Calculated properties

| formula | case | functional | remark | interatomic distance between bonded Ir and H atoms [Å] | min. Ir-Ir bond distance [Å] | maximum bond distance r$_{max}$(Ir–Ir) [Å] | Ir–Si bond length to the adsorbate [Å] |
|---|---|---|---|---|---|---|---|
| clean (111) surface of iridium | surface Ir atom (bonded to H and 9 Ir, and to Si of the adsorbate; 0.2 Å above the adsorbate-free surface's top heavy atom; one of 5 alike) beside reacted trisilylamine (split into H3NSi3 (on Ir) and 6 × H (on Ir)), coverage 0.98 × 10¹⁴ cm⁻² | r²SCAN+rVV10 | other products may be lower | 1.60 | 2.67 | 2.87 | 2.36 |